α-quartz SiO2 (P3221), B on Si's site next to N on O's site, charge -1, spin 1/2, about C1 symmetry, nucleus: O with 1 B at 1.47 Å and 1 Si at 1.58 Å, 2.42 Å from the atom with the most spin; r2SCAN on HSE06 geometries; C_Q(¹⁷O) -5.80 MHz; local spin population from Voronoi analysis 0.040 electrons
monoclinic HfO2 (P21/c), Zr on Hf's site, charge -1, spin 1/2, about C1 symmetry, nucleus: O with 3 Hf at 2.12 to 2.24 Å and 1 Zr at 2.25 Å, 2.25 Å from the atom with the most spin; DD-PBE0 on HSE06 geometries (remark: the sign means little, as η is near 1); C_Q(¹⁷O) -0.48 MHz
InGaZnO4 (P2/m), interstitial H next to interstitial O, Ga and Zn ordered in rows, charge 0, spin 1/2, about C1 symmetry, nucleus: O with 1 Ga at 1.82 Å and 2 Zn at 2.05 to 2.20 Å, with the most spin; r2SCAN on HSE06 geometries (remark: this charge is never the stable one); C_Q(¹⁷O) -8.58 MHz; local spin population from Voronoi analysis 0.591 electrons
alpha-aluminum oxide, germanium-for-aluminum substitution, charge 0, spin 1/2, about C3 symmetry, nucleus: O with 3 Al at 1.84 to 1.96 Å and 1 Ge at 1.97 Å, 1.97 Å from the atom with the most spin, mean of 3 alike; r2SCAN on HSE06 geometries (remark: this charge is never the stable one); C_Q(¹⁷O) 2.51 MHz; local spin population from Voronoi analysis 0.123 electrons
HfZrO4 (Pc), Si on Hf's site, polar orthorhombic phase, Hf and Zr in alternate (001) planes, charge -1, spin 1/2, about C1 symmetry, nucleus: O with 1 Si at 1.70 Å, 1 Hf at 2.11 Å and 1 Zr at 2.26 Å, 1.7 Å from the atom with the most spin; r2SCAN on HSE06 geometries; C_Q(¹⁷O) 3.05 MHz; local spin population from Voronoi analysis 0.047 electrons
Si2N2O (Cmc21), vacancy of N next to a vacancy of Si, charge 0, spin 1/2, about C1 symmetry, nucleus: O with 2 Si at 1.66 Å, 3.0 Å from the atom with the most spin; r2SCAN on HSE06 geometries; C_Q(¹⁷O) -5.39 MHz; local spin population from Voronoi analysis 0.013 electrons
zircon-type hafnium silicate, defect pair of hydrogen in an interstitial position and a nitrogen-for-oxygen substitution, charge +1, spin 1/2, about C1 symmetry, nucleus: O with 1 Si at 1.64 Å and 2 Hf at 2.12 to 2.31 Å, 2.77 Å from the atom with the most spin; PBEsol on HSE06 geometries (remark: this charge is never the stable one; the sign means little, as η is near 1); C_Q(¹⁷O) -2.61 MHz
monoclinic gallium(III) oxide, defect pair of a nitrogen-for-oxygen substitution and a nitrogen-for-oxygen substitution, charge -1, spin 1/2, on the O site with 3 Ga at a mean 1.87 Å and the O site with 3 Ga at a mean 1.87 Å, about C2h symmetry, nucleus: O with 4 Ga at 1.88 to 2.15 Å, 2.88 Å from the atom with the most spin, mean of 4 alike; r2SCAN on HSE06 geometries (remark: this charge is never the stable one; the sign means little, as η is near 1); C_Q(¹⁷O) -2.04 MHz
m-zirconium dioxide, defect pair of an oxygen vacancy and a fluorine-for-oxygen substitution, charge 0, spin 1/2, on the O site with 4 Zr at a mean 2.21 Å and the O site with 3 Zr at a mean 2.09 Å, about C1 symmetry, nucleus: O with 4 Zr at 2.13 to 2.31 Å, 3.95 Å from the atom with the most spin; r2SCAN on HSE06 geometries; C_Q(¹⁷O) -1.26 MHz; local spin population from Voronoi analysis 0.039 electrons